The etch step (*Si)2(*SiH)SiF + HF(g) → (*Si)(*SiH)SiF2 + *SiH (HF breaking the Si-Si back bond; doped with P; P in place of a subsurface Si, two bonds from the site) on Si(100)-(2×1):H with one H per dimer atom (cell area 1.18 nm²) was studied in rev-vdW-DF2//r2SCAN+rVV10 (remark: r2SCAN+rVV10 missed its lab check on barriers; a state is metallic, and so sensitive to the k-mesh; for very heavy doping, and the dopant's effect is uncertain by about 0.1 eV), where its E(TS) − E(adsorbed reactants) equals 1.50 eV, its ΔE_TS vs. isolated reactants equals 1.14 eV and its reverse barrier height equals 1.70 eV.
The reaction N2H4(g) + CH3* → N2H3* + CH4(g) (exchange with a surface group; the molecule's H atom bonds to the surface group's C atom, and the rest of the molecule stays on the surface) at a surface In atom on H-passivated InN(0001), except at the reaction site (H on 3 of every 4 surface atoms, including a neighbouring In, 1.30 nm² slab cell) was studied in rev-vdW-DF2//r2SCAN+rVV10 (remark: not checked against measurements), where its surface reaction barrier from the adsorbed reactant, E_act equals 1.28 eV, its energy of the transition state above the separated reactants equals -0.18 eV and its reverse barrier from the adsorbed products equals 0.49 eV.